Calculated properties

Crystal & Space group & Case & Method & Remark & Result \\
\hline
high-temperature CuCN & - & in the AgCN lattice & MACE-MPA-0+D3(BJ) (machine-learned potential) & - & shear modulus (Hill average) 12.77 GPa; Young's modulus (Hill average) 29.54 GPa; elastic constant C11 11.62 GPa; elastic constant C12 7.38 GPa; elastic constant C13 -9.42 GPa; elastic constant C33 186.8 GPa \\
YCuSi & P4/nmm & - & PET-OMat-S (machine-learned potential) & - & shear modulus (Hill average) 55.12 GPa; Young's modulus (Hill average) 137.2 GPa; elastic constant C11 160.8 GPa; elastic constant C12 37.74 GPa; elastic constant C13 65.68 GPa; elastic constant C33 146.1 GPa \\
BaScGeF & P4/nmm & in the BaScSiF lattice & DFT (PBEsol) & - & shear modulus (Hill average) 23.70 GPa; Young's modulus (Hill average) 60.51 GPa; elastic constant C11 92.34 GPa; elastic constant C12 25.30 GPa; elastic constant C13 33.52 GPa; elastic constant C33 50.38 GPa \\
Rb$_{2}$NaFeBr$_{6}$ & Fm$\bar{3}$m & - & PET-OMat-S (machine-learned potential) & not the ground state & shear modulus (Hill average) 7.67 GPa; Young's modulus (Hill average) 19.98 GPa; elastic constant C11 29.92 GPa; elastic constant C12 10.32 GPa; elastic constant C44 6.51 GPa; Poisson's ratio (Hill average) 0.302 \\